Simulation summary

At the DFT (r2SCAN) level, the hexagonal TbLu (20-23) surface in P-6m2 shows a γ_surf of 1.13 J m⁻².

At the r²SCAN+U level, the monoclinic BaCa3Ni4(SO4)8 (10-1) surface in C2 shows a γ_surf of 0.68 J m⁻².

According to RPBE, the orthorhombic BiGa2Te3 (010) surface in Immm has a γ_surf of 0.06 J m⁻².

At the r²SCAN+rVV10 level, the monoclinic USe2Cl2 (001) surface in C2/m shows a γ_surf of 0.12 J m⁻².

According to r²SCAN+rVV10, the tetragonal YAlSi (101) surface in I41md has a γ_surf of 1.42 J m⁻².

According to r²SCAN+U+rVV10, the trigonal CoAs2O6 (11-22) surface in P-31m has a γ_surf of 1.35 J m⁻².

According to DFT (r2SCAN), the orthorhombic Nb36RhSi23 (011) surface in Pmm2 has a γ_surf of 2.23 J m⁻².

According to r²SCAN+rVV10, the hexagonal Y2GaSe (10-10) surface in P63/mmc has a γ_surf of 0.73 J m⁻².

At the DFT (r2SCAN) level, the cubic MgRh2Sb (221) surface in Fm-3m shows a γ_surf of 0.98 J m⁻².

At the DFT (r2SCAN) level, the tetragonal PrMg8Zn4 (101) surface in I4/mmm shows a γ_surf of 0.95 J m⁻².

According to r²SCAN+rVV10, the (100) face of kyawthuite (BiSbO4) in C2/c (remark: may be polar) has a γ_surf of 1.93 J m⁻².

At the DFT (r2SCAN) level, the monoclinic BaPd2SnSb (101) surface in P21/m shows a γ_surf of 0.80 J m⁻².

According to DFT (r2SCAN), the cubic Cd7ZnTe8 (210) surface in F-43m has a γ_surf of 0.45 J m⁻².

According to DFT (PBEsol), the monoclinic Hf2Zr2N3 (31-1) surface in C2/m has a γ_surf of 1.75 J m⁻².

According to r²SCAN+rVV10, the orthorhombic Cu16Cd8Sn7RuTe16S16 (011) surface in Fmm2 has a γ_surf of 0.46 J m⁻².

According to DFT (r2SCAN), the cubic TiIr7 (111) surface in Fm-3m has a γ_surf of 2.54 J m⁻².

According to DFT (r2SCAN), the cubic HfNiBi (110) surface in F-43m (NM calculation) has a γ_surf of 0.84 J m⁻².

According to r²SCAN+rVV10, the perovskite-type CeRh3B (111) surface has a γ_surf of 2.20 J m⁻².

At the DFT (r2SCAN) level, the trigonal Mn2In2Ge (310) surface in P-3m1 shows a γ_surf of 0.81 J m⁻².

According to DFT (r2SCAN), the rhombohedral Ta6C3N (2-1-16) surface in R3 has a γ_surf of 2.96 J m⁻².

According to DFT (r2SCAN), the orthorhombic Y5Si4 (101) surface in Pnma has a γ_surf of 1.22 J m⁻².

At the DFT (r2SCAN) level, the B20 RhGe (110) surface in P213 shows a γ_surf of 1.21 J m⁻².

According to DFT (r2SCAN), the hexagonal Ni2TiSi (0001) surface in P63/mmc (NM calculation) has a γ_surf of 2.36 J m⁻².

At the DFT (r2SCAN) level, the trigonal Ba4Ta2O9 (01-11) surface in P321 shows a γ_surf of 0.88 J m⁻².

At the r²SCAN+rVV10 level, the orthorhombic Sr2Ga2O5 (101) surface in Pbca shows a γ_surf of 1.30 J m⁻².

According to DFT (r2SCAN), the tetragonal Ta2WSn (100) surface in P42/mmc has a γ_surf of 2.50 J m⁻².

According to DFT (r2SCAN), the (001) surface of V6O13 in C2 has a γ_surf of 0.35 J m⁻².

At the DFT (r2SCAN) level, the (112) surface of TaVW in Imma shows a γ_surf of 3.44 J m⁻².

According to DFT (r2SCAN), the orthorhombic Fe13Ni3 (001) surface in Amm2 has a γ_surf of 2.39 J m⁻².

According to DFT (r2SCAN), the tetragonal Ba3TiO5 (301) surface in I4/mcm (remark: may be polar) has a γ_surf of 0.78 J m⁻².

According to r²SCAN+rVV10, the (211) face of dimorphite (As4S3) in Pnma has a γ_surf of 0.17 J m⁻².

At the DFT (r2SCAN) level, the tetragonal B2AsP (001) surface in I-42d shows a γ_surf of 2.02 J m⁻².